WO3 (tungsten oxide) in P21/c, Pd_{i} center
functional: HSE06
remark: this charge state isn't settled
Pd–O nearest-neighbour bond length for charge +4: 1.93 angstrom
Pd–O nearest-neighbour bond length for charge +3: 1.97 angstrom
Pd–O nearest-neighbour bond length for charge +2: 2.00 angstrom
Pd–O nearest-neighbour bond length for charge +1: 2.18 angstrom
Pd–O nearest-neighbour bond length for charge -2: 2.14 angstrom

the aqueous cleavage of the Si-Si bond of SiH-Si at a corner of a ten-atom cage cut from silicon and capped with H, as on a (111) face (a cluster model of silicon) by OH⁻, 3 further explicit waters, etchant at 1 mol/L, associative path
functional: r2SCAN-D4/SMD//B3LYP-D4
remark: this method missed its lab check; no saddle was found, so a constrained structure stands in for it; in ωB97M-V/SMD it lies below a neighboring minimum, so is no barrier from that side
ΔG(TS2, Si–Si cleavage) vs. separated reactants at 25 °C: 30.4 kJ mol⁻¹

TS of the protolysis WBr5(g) + PH3(g) → W(PH2)Br4(g) + HBr(g), reaction path with 2S+1 = 2
functional: ωB97X-D3(BJ)
magnitude of the imaginary wavenumber: 477 cm⁻¹
q_Hirshfeld (first reactant fragment): -0.06 e
excess of spin-up over spin-down electrons on the first reactant's atoms: 1.02

N_O point defect close to the interface of amorphous Al2O3 on amorphous InGaZnO4, interface 2, depth 0.4 Å into a-Al2O3, CN(Al) = 2, CN(In) = 2
functional: HISS
remark: one site in one model; includes a wider rearrangement of the stack; not converged with the cell's size; the same calculation in HSE06 missed its lab check
effective U for charge state +2: 0.97 eV

(111)-oriented polar orthorhombic ZrO2 (space group Pca2_1) between short-circuited (0001)-oriented ruthenium electrodes, 6 cation planes thick, hcp Ru strained to fit the film, abrupt single-domain model, polarization counted from cubic fluorite, with 1/2 F added for each outermost cation at its top interface, polarized toward the top interface
functional: LDA on r2SCAN+rVV10 geometries
remark: not checked against measurements; rough, as the potential in the film isn't linear; the film became distorted at an interface
change in electron barrier height at the top interface relative to the stoichiometric interface: 0.09 eV

Q³ α-cristobalite SiO2(101) surface (4.9 SiOH nm⁻²), those unreacted O-H bonds that were held in place (1 per cell) around the step In-O-H* + HfCl4 → In-O-HfCl3* + HCl (earlier: InMe3 binds at O-H and loses Me as CH4, then H2O replaces the grafted group's Me with OH, releasing CH4 (twice)), simulation cell of 1.6 nm²
functional: finite-field PBEsol
remark: not checked against measurements; another conformer than in r2SCAN+rVV10; each bond is taken as a local mode
pre-reaction IR intensity summed over their stretching modes, with the field perpendicular to the surface: 16 km/mol

PdSi (palladium silicide) in Pnma, free-standing [010] nanowire (d = 0.87 nm), 14 atoms/cell, cell formula Pd7Si7, 300 K, I ∥ wire axis
functional: PBEsol on rescaled r2SCAN geometries
remark: not checked against measurements
ballistic conductance at E − E_F = -0.2 eV: 4.10 G₀
ballistic conductance at E − E_F = -0.1 eV: 2.64 G₀
ballistic conductance at E − E_F = +0.1 eV: 5.12 G₀
ballistic conductance at E − E_F = +0.2 eV: 4.10 G₀

Al(Me-amd)(CH3) adsorbed on Al-terminated Ni2Al3(10-11), Me-amd: N,N'-dimethylacetamidinate
functional: rev-vdW-DF2
work function shift on adsorption at 1 adsorbate per 1.21 nm²: -0.31 eV
highest harmonic wavenumber of the adsorbate: 3003 cm⁻¹

TaN (tantalum nitride) in P-6m2, Cl bound to the Ta vacancy
functional: r²SCAN
remark: not checked against measurements; the small cell strains the interstitial, raising its energy
log₁₀(N_vac/N_host) for a trapped Cl fraction of 0.5 at T = 100 °C: -77.6
log₁₀(N_vac/N_host) for a trapped Cl fraction of 0.5 at T = 400 °C: -43.2
log₁₀(N_vac/N_host) for a trapped Cl fraction of 0.5 at T = 800 °C: -27.2

reaction Ir(MeCp)(cod)* → Ir(cyclo[C(CH2)CHCHCHCH])(cod)* + H* on Ir(211) precovered with 5.5 H per nm², 1.82 nm² cell, cod: 1,5-cyclooctadiene
functional: harmonic transition-state theory on RPBE//rev-vdW-DF2
remark: an adsorbate's ring lies on the surface, and has nearly left its metal; the barrier may be far too high, as the path may not begin at the reactant's lowest pose; may be too fast, as any rise to the separated fragments isn't counted; the reactant is unbound in this method, so this means little
log10 of the forward rate constant in s⁻¹ at 200 °C: 1.7
log10 of the forward rate constant in s⁻¹ at 300 °C: 3.5
log10 of the forward rate constant in s⁻¹ at 400 °C: 4.8

the reaction SiHCl3* → SiHCl2* + Cl* on Si-terminated CoSi2(111) precovered with 1.8 PF3 per nm², 1.12 nm² cell
functional: optB88-vdW//rev-vdW-DF2
remark: not checked against measurements
surface reaction energy ΔE, each adsorbate in its own cell: -0.48 eV

amorphous InGaZnO_x (In/Ga/Zn molar ratio 1/4/1), Ga atom (with a share of the trapped electrons; neighbours O at 1.86, 1.90 and 1.98 Å; nearest metal Ga at 2.37 Å; 1.72 Å from the defect) at an O vacancy holding one H (charge -1; as H on metal; the missing O was bonded to 3 Ga; nearest metals Ga at 1.7 Å, Ga at 1.7 Å, Ga at 1.7 Å, Ga at 3.5 Å and Ga at 3.7 Å)
functional: LAK ΔSCF on r2SCAN geometries
remark: not checked against measurements; a learned potential made the glass; metals trap two of the electrons, and in HSE06 such forms are almost never as stable as charge +1; without the cell's charged background, about 0.2 eV higher per unit of positive charge
XPS chemical shift ΔE_b of the Ga 2p level relative to its mean in the defect-free film: -0.85 eV